Calculated properties

hexagonal Y3Mg3CuAgZn in P-6, no. 174 | DFT-r2SCAN | minimum magnesium–copper bond distance d_min 2.73 Å | minimum magnesium–zinc bond distance d_min 2.93 Å | minimum magnesium–silver bond distance d_min 2.94 Å | minimum yttrium–zinc bond distance d_min 3.06 Å
AgGe2TeSe2 in Cmc21 | r²SCAN+rVV10 | minimum germanium–selenium bond distance d_min 2.47 Å | minimum silver–selenium bond distance d_min 2.64 Å | minimum germanium–tellurium bond distance d_min 2.72 Å